formula, system, method, remark, Ru-C distance in the transition state (breaking bond) [Å], magnitude of the transition state's imaginary frequency (rigid slab) [cm-1], net Bader charge on the adsorbate in the transition state [e], zero-point correction to the forward barrier [eV]
reaction RuCp2* → Ru(Cp)* + (Cp)* on Ru(0001) precovered with 7.5 CO per nm², 1.59 nm² cell, rev-vdW-DF2, DFT didn't follow the whole path, 2.19, 82, 0.35, -0.06